formula & system & method & remark & result \\
\hline
a-SiO$_2$ slab with 4.1 surface OH per nm² & reaction [C6H4N3]* + MoCl5 → Cl* + [C6H4N3]MoCl4 at a full inhibitor layer of benzotriazole (bound by benzotriazole + OH* → C6H4N3* + H2O; 2.1 per nm²), less one molecule per cell,, supercell area 1.45 nm², p$_{gas}$ = 10 Pa & transition-state theory on r2SCAN+rVV10 & not checked against measurements; from a constrained structure, not a true saddle; one patch of a glass that a learned potential made; the reference layer relaxed to a lower form; the slab has a lower form; with estimated vibrations & log10 of the net rate per site in s⁻¹ at 250 °C, for this reaction in the absence of competing ones -9.9; log10 of the net rate per site in s⁻¹ at 400 °C, for this reaction in the absence of competing ones -7.9; log10 of the net rate per site in s⁻¹ at 550 °C, for this reaction in the absence of competing ones -6.6 \\
clean W(110) & reaction [C11H19O2]* + HfCl4 → Cl* + [C11H19O2]HfCl3* at a full inhibitor layer of 2,2,6,6-tetramethyl-3,5-heptanedione (enol) (bound by Hthd → C11H19O2* + ½ H2; 1.3 per nm²), supercell area 1.48 nm², p$_{gas}$ = 10 Pa & transition-state theory on optB88-vdW//r2SCAN+rVV10 & not checked against measurements; from a constrained structure, not a true saddle; the product can fall back, so it assumes a further step that takes 1 s; the top may be a constrained point on the way into the layer; with estimated vibrations & log10 of the net rate per site in s⁻¹ at 150 °C, for this reaction in the absence of competing ones -19.5; log10 of the net rate per site in s⁻¹ at 250 °C, for this reaction in the absence of competing ones -18.5; log10 of the net rate per site in s⁻¹ at 350 °C, for this reaction in the absence of competing ones -17.7 \\
clean Cu(111) & reaction [C4H10O3P]* + MoO2Cl2 → Cl* + [C4H10O3P]MoO2Cl* at a full inhibitor layer of butylphosphonic acid (bound by BuPO3H2 → PC4H10O3* + ½ H2; 5.4 per nm²), less one molecule per cell,, supercell area 1.48 nm², p$_{gas}$ = 10 Pa & transition-state theory on rev-vdW-DF2//r2SCAN+rVV10 & not checked against measurements; from a constrained structure, not a true saddle; the product can fall back, so it assumes a further step that takes 1 s; the reference layer relaxed to a lower form; the top may be a constrained point on the way into the layer; with estimated vibrations & log10 of the net rate per site in s⁻¹ at 250 °C, for this reaction in the absence of competing ones -7.9; log10 of the net rate per site in s⁻¹ at 400 °C, for this reaction in the absence of competing ones -9.2; log10 of the net rate per site in s⁻¹ at 550 °C, for this reaction in the absence of competing ones -10.0 \\
NH$_2$/NH-terminated amorphous Si$_3$N$_4$ (4.3 NH$_2$/nm², 4.3 NH/nm²) & reaction Mo(CO)6 → MoC6O6(NH2)* (in which the surface's Si-N bond parts, with what it took from the surface in brackets) at a full inhibitor layer of hexafluoroacetylacetone (enol) (bound by Hhfac + NH2* → C5HO2F6* + NH3; 1.7 per nm²), supercell area 1.16 nm², p$_{gas}$ = 10 Pa & transition-state theory on rev-vdW-DF2//r2SCAN+rVV10 & not checked against measurements; its edge-sharing tetrahedra may be unusually reactive; one patch of a glass that a learned potential made; the product can fall back, so it assumes a further step that takes 1 s; the slab has a lower form; with estimated vibrations & log10 of the net rate per site in s⁻¹ at 150 °C, for this reaction in the absence of competing ones -17.6; log10 of the net rate per site in s⁻¹ at 250 °C, for this reaction in the absence of competing ones -15.5; log10 of the net rate per site in s⁻¹ at 350 °C, for this reaction in the absence of competing ones -15.1 \\